Calculated properties

Task: estimate the PBEsol on HSE06 geometries result for interstitial H (charge +1; 5.4 Å into the Al0.25Ga0.75N from the interface at the N face (000-1) of Al0.25Ga0.75N; nearest its centre are H at 0.0 Å, N at 1.0 Å and Ga at 1.9 Å) in a stack of Al2O3 on Al0.25Ga0.75N(0001) (remark: atoms' shifts narrowly missed their lab check; one small model of the interface; the glass has partly ordered).
Answer: initial-state N 1s BE with the defect minus that without it, for one atom 1.0 Å from the defect center 0.83 eV, initial-state Ga 2p BE with the defect minus that without it, for one atom 1.9 Å from the defect center 1.33 eV, initial-state Al 2p BE with the defect minus that without it, for one atom 2.3 Å from the defect center 0.36 eV, initial-state Ga 2p BE with the defect minus that without it, for one atom 2.3 Å from the defect center 0.40 eV, initial-state Ga 2p BE with the defect minus that without it, for one atom 2.6 Å from the defect center 0.43 eV and mean defect-induced chemical shift of the nitrogen 1s binding energy (initial state, 2 atoms at 2.6 Å from the defect centre) 0.69 eV

Q: What does PBEsol on HSE06 geometries give for an N dangling bond (backed by two Si and one Ga) (charge 0; spin moment 1 μB; 1.1 Å into the amorphous Si3N4 from the interface at the metal face (0001) of Al0.25Ga0.75N; nearest its centre are N at 0.0 Å, Si at 1.8 Å and Si at 1.8 Å) in a stack of Si3N4 on the polar faces of Al0.25Ga0.75N (remark: atoms' shifts narrowly missed their lab check; one small model of the interface)?
A: The initial-state N 1s BE with the defect minus that without it, for one atom 0.0 Å from the defect center is 0.15 eV, the mean defect-induced chemical shift of the silicon 2p binding energy (initial state, 2 atoms at 1.8 Å from the defect centre) is -0.13 eV, the initial-state Ga 2p BE with the defect minus that without it, for one atom 2.0 Å from the defect center is -0.09 eV, the initial-state N 1s BE with the defect minus that without it, for one atom 2.5 Å from the defect center is 0.32 eV, the initial-state N 1s BE with the defect minus that without it, for one atom 2.6 Å from the defect center is 0.20 eV and the initial-state N 1s BE with the defect minus that without it, for one atom 2.7 Å from the defect center is 0.06 eV.